Simulation summary

At the r²SCAN level, neutral V_Ba in tetragonal Ba2Ag3InAl4 (space group P-4m2, #115) (30-atom supercell, referenced to the pure elements) shows a defect formation energy of 3.34 eV.
At the GGA-PBEsol level, neutral V_Ta in orthorhombic TaTi3C4 (space group Cmmm, #65) (48-atom supercell, referenced to the pure elements) (remark: doubtful) shows a defect formation energy of 8.14 eV.